Calculated properties

Q: What does HSE06 on r2SCAN geometries give for an In atom (bonded to 5 O; 3.45 Å from the defect) at an O vacancy holding two H (charge +2; as one H on metal and a hydroxyl; the missing O was bonded to 2 In and 1 Ga; nearest metals Ga at 1.8 Å, In at 2.3 Å, In at 2.4 Å, Ga at 3.2 Å and In at 3.4 Å) in amorphous InGaZnO4 of low density (5.24 g/cm³) (remark: such values missed their lab check, which had only other elements; a learned potential made the glass)?
A: The indium-115 quadrupolar coupling C_Q is 194 MHz.